Calculated properties

Compound; Space group; Case; Method; Remark; Surface energy [J/m2]
SrCaO4; C2/m; (010) surface, 7.1 Å film; vdW-DF3-opt1; doubtful: it includes the strain energy of another functional's geometry; 0.80
YPt2Si(100) slab; Pnma; 10.9 Å thick film; HSE06 hybrid DFT; doubtful: it includes the strain energy of another functional's geometry; 1.94
Nb6MoCr; I4/mmm; (100) surface, 6.8 Å film; optPBE-vdW; doubtful: it includes the strain energy of another functional's geometry; 2.37
SrIr2Ge2(100) slab; I4/mmm; 8.4 Å thick film; DFT (PBEsol); -; 1.50